Simulation summary

Crystal & Theory & Hole barrier from the first layer into the second [eV] & Calculated first layer's gap [eV] & Calculated second layer's gap [eV] \\
\hline
ZnTe/AlGaSb (Al content 68.75%), pseudomorphic on GaSb(110) & HSE06 with spin–orbit coupling & -0.568 & 1.953 & 1.320 \\